Calculated properties

Formula, Space group, Case, Method, Remark, Isotropic part of the ¹¹⁵In hyperfine interaction [MHz], ¹¹⁵In dipolar hyperfine coupling T (A∥ = A_iso + 2T) [MHz]
bixbyite In2O3, -, "Fe-for-In substitution, charge +2, spin 3/2, on the In site with 6 O at a mean 2.18 Å, about S6 symmetry, nucleus: In with 6 O at 2.17 to 2.23 Å, 5.07 Å from the atom with the most spin, mean of 6 alike", HSE06, the isotropic part lacks core polarization, 1.20, 0.13
ZnGaInO4, P2/m, "Zn vacancy, Ga and Zn ordered in rows, charge +1, spin 1/2, about C1 symmetry, nucleus: In with 6 O at 2.15 to 2.23 Å, 4.69 Å from the atom with the most spin", r2SCAN on HSE06 geometries, the state is in doubt; the isotropic part lacks core polarization, -8.99, 0.25